Simulation summary

[r²SCAN] Ta3Fe4Ga (R-3m): EFG Vzz (Ga) = 0.94 ×10²¹ V/m², η of the EFG at Ga = 0.22, magnitude of the Ga quadrupole coupling constant = 3.89 MHz, highest Ga NQR frequency = 1.96 MHz
[r2SCAN+rVV10] Y4Se3S2 (C2/m): EFG Vzz (S) = 0.34 ×10²¹ V/m², η of the EFG at S = 0.72, magnitude of the S quadrupole coupling constant = 0.577 MHz, highest S NQR frequency = 0.312 MHz
[r²SCAN] Y2ZnC (P63/mmc): EFG Vzz (Y) = 2.41 ×10²¹ V/m², η of the EFG at Y = 0.00, EFG Vzz (Zn) = -4.49 ×10²¹ V/m², η of the EFG at Zn = 0.00, magnitude of the Zn quadrupole coupling constant = 13.2 MHz, highest Zn NQR frequency = 3.97 MHz
[r²SCAN] Y2MgCoC (P4/mmm): EFG Vzz (Co) = -6.83 ×10²¹ V/m², η of the EFG at Co = 0.00, magnitude of the Co quadrupole coupling constant = 69.4 MHz, highest Co NQR frequency = 14.9 MHz, EFG Vzz (C) = -2.57 ×10²¹ V/m², η of the EFG at C = 0.00
[r²SCAN] YZn5 (P6/mmm): EFG Vzz (Y) = -1.72 ×10²¹ V/m², η of the EFG at Y = 0.01
[r²SCAN] CuScSnS4 (Imma): EFG Vzz (Cu) = -1.55 ×10²¹ V/m², η of the EFG at Cu = 0.32, magnitude of the Cu quadrupole coupling constant = 8.23 MHz, highest Cu NQR frequency = 4.18 MHz, EFG Vzz (Sc) = 1.23 ×10²¹ V/m², η of the EFG at Sc = 0.57
[r²SCAN] Ti2PdCu2Zn2 (R-3m): EFG Vzz (Zn) = 2.21 ×10²¹ V/m², η of the EFG at Zn = 0.06, magnitude of the Zn quadrupole coupling constant = 6.51 MHz, highest Zn NQR frequency = 1.95 MHz
[r²SCAN] Cs3BiF6 (P21/c): EFG Vzz (Bi) = 2.89 ×10²¹ V/m², η of the EFG at Bi = 0.34, magnitude of the Bi quadrupole coupling constant = 29.5 MHz, highest Bi NQR frequency = 4.87 MHz
[r²SCAN] Au6AlGe (I4/mmm): EFG Vzz (Al) = -1.82 ×10²¹ V/m², η of the EFG at Al = 0.00, magnitude of the Al quadrupole coupling constant = 6.47 MHz, highest Al NQR frequency = 1.94 MHz, EFG Vzz (Ge) = -6.12 ×10²¹ V/m², η of the EFG at Ge = 0.00
[r2SCAN+rVV10] C12H20F2GeN2O2 (C2/c): EFG Vzz (N) = -7.55 ×10²¹ V/m², η of the EFG at N = 0.07, magnitude of the N quadrupole coupling constant = 3.73 MHz, highest N NQR frequency = 2.87 MHz, EFG Vzz (Ge) = -26.3 ×10²¹ V/m², η of the EFG at Ge = 0.10
[r2SCAN+U] Mn2V3O8 (C2/m): EFG Vzz (Mn) = -2.72 ×10²¹ V/m², η of the EFG at Mn = 0.11, magnitude of the Mn quadrupole coupling constant = 21.7 MHz, highest Mn NQR frequency = 6.51 MHz
[r²SCAN] ScZrFeSi2 (C2/m): EFG Vzz (Sc) = -1.34 ×10²¹ V/m², η of the EFG at Sc = 0.72, magnitude of the Sc quadrupole coupling constant = 7.14 MHz, highest Sc NQR frequency = 1.44 MHz, EFG Vzz (Zr) = -2.37 ×10²¹ V/m², η of the EFG at Zr = 0.73
[r²SCAN] Sr2Rh2As2N (C2/m): EFG Vzz (As) = -3.02 ×10²¹ V/m², η of the EFG at As = 0.43, magnitude of the As quadrupole coupling constant = 22.7 MHz, highest As NQR frequency = 11.7 MHz, EFG Vzz (N) = 2.63 ×10²¹ V/m², η of the EFG at N = 0.80
[r²SCAN] NiPt (P4/nmm): EFG Vzz (Ni) = 1.22 ×10²¹ V/m², η of the EFG at Ni = 0.00, magnitude of the Ni quadrupole coupling constant = 4.80 MHz, highest Ni NQR frequency = 2.40 MHz
[r²SCAN] ZrRh2Pd (P4/mmm): EFG Vzz (Zr) = -0.54 ×10²¹ V/m², η of the EFG at Zr = 0.00, magnitude of the Zr quadrupole coupling constant = 2.32 MHz, highest Zr NQR frequency = 0.695 MHz, EFG Vzz (Rh) = -4.74 ×10²¹ V/m², η of the EFG at Rh = 0.15
[r2SCAN+rVV10] EuAtBr (Pnma): EFG Vzz (Eu) = 3.10 ×10²¹ V/m², η of the EFG at Eu = 0.64, magnitude of the Eu quadrupole coupling constant = 67.7 MHz, highest Eu NQR frequency = 19.0 MHz, EFG Vzz (At) = -18.7 ×10²¹ V/m², η of the EFG at At = 0.05
[r²SCAN] AgZn3Al3 (P63/m): EFG Vzz (Ag) = 1.82 ×10²¹ V/m², η of the EFG at Ag = 0.00, EFG Vzz (Zn) = 1.59 ×10²¹ V/m², η of the EFG at Zn = 0.41, magnitude of the Zn quadrupole coupling constant = 4.68 MHz, highest Zn NQR frequency = 1.36 MHz
[r²SCAN] Ba2Ag2Zn15 (R-3m): EFG Vzz (Ba) = 1.88 ×10²¹ V/m², η of the EFG at Ba = 0.00, magnitude of the Ba quadrupole coupling constant = 10.7 MHz, highest Ba NQR frequency = 5.37 MHz, EFG Vzz (Ag) = 5.44 ×10²¹ V/m², η of the EFG at Ag = 0.00
[r²SCAN] LaPt2Al4Si (P4/nmm): EFG Vzz (La) = 14.9 ×10²¹ V/m², η of the EFG at La = 0.00, magnitude of the La quadrupole coupling constant = 74.2 MHz, highest La NQR frequency = 15.9 MHz, EFG Vzz (Al) = 2.03 ×10²¹ V/m², η of the EFG at Al = 0.41
[r²SCAN] BaLaN4 (C2): EFG Vzz (Ba) = 5.60 ×10²¹ V/m², η of the EFG at Ba = 0.07, magnitude of the Ba quadrupole coupling constant = 32.0 MHz, highest Ba NQR frequency = 16.0 MHz, EFG Vzz (La) = 9.44 ×10²¹ V/m², η of the EFG at La = 0.28
[r²SCAN] Ti4Zn3 (P6/mmm): EFG Vzz (Zn) = 3.07 ×10²¹ V/m², η of the EFG at Zn = 0.57, magnitude of the Zn quadrupole coupling constant = 9.06 MHz, highest Zn NQR frequency = 2.57 MHz
[r²SCAN] WNi2Pt (Pnma): EFG Vzz (W) = 7.71 ×10²¹ V/m², η of the EFG at W = 0.23
[r²SCAN] Ti2RhPtCu2Al2 (P-4m2): EFG Vzz (Ti) = -0.11 ×10²¹ V/m², η of the EFG at Ti = 0.86, magnitude of the Ti quadrupole coupling constant = 0.667 MHz, highest Ti NQR frequency = 0.132 MHz, EFG Vzz (Rh) = 0.07 ×10²¹ V/m², η of the EFG at Rh = 0.00
[r2SCAN+rVV10] Na3Tl3SnI8 (R-3m): EFG Vzz (Sn) = 0.25 ×10²¹ V/m², η of the EFG at Sn = 0.00